First-principles data

amorphous InGaZnO4, O atom (neighbours Ga at 1.91 Å (which has 4 O), Zn at 2.09 Å (5 O), Zn at 2.12 Å (4 O), In at 2.17 Å (5 O); 2.63 Å from the defect) at an O vacancy holding one H (charge +1; as H on metal; the missing O was bonded to 2 In and 2 Zn; nearest metals In at 2.0 Å, Zn at 2.2 Å, Zn at 2.2 Å, In at 2.6 Å and Zn at 3.2 Å) / HSE06 ΔSCF on r2SCAN geometries (remark: not checked against measurements; a learned potential made the glass; without the cell's charged background, about 0.2 eV higher per unit of positive charge) / EB(O 1s) − ⟨EB(O 1s, defect-free film)⟩: 0.45 eV
α-cristobalite SiO₂(101) slab with single (Q3) silanols at a coverage of 4.9 nm⁻², O atom (in C10H12HfLaO3; bonded to H and Hf; accepting an H bond from O) of the adsorbed product of the step Hf-O-H* + LaCp3 → Hf-O-La(C5H5)2* + CpH (earlier: HfCl4 binds at O-H and loses Cl as HCl, then H2O replaces the grafted group's Cl with OH, releasing HCl (three times)), coverage 0.61 per nm² / r2SCAN ΔSCF on r2SCAN+rVV10 geometries (remark: not checked against measurements; the product may have lower forms) / EB(O 1s) − EB(O 1s of O bonded to 2 H in gas-phase H₂O): -2.24 eV / O 1s initial-state shift vs. O bound to 2 H in H₂O(g): 0.39 eV / O 1s final-state shift (screening part only) vs. O bonded to 2 H in H₂O(g): -2.63 eV
SiO2 on Si(001) under 1.5% biaxial tension, O atom (bonded to 1 H at 1.04 Å and 2 Si at 1.73 Å; bonded to the added H; 4.2 Å into the amorphous SiO2 from the interface) at interstitial H (charge +1; 4.7 Å into the amorphous SiO2 from the interface) in a stack / r2SCAN ΔSCF on HSE06 geometries (remark: atoms' shifts narrowly missed their lab check; one small model of the interface) / change in the same atom's O 1s binding energy on introducing the defect: 3.15 eV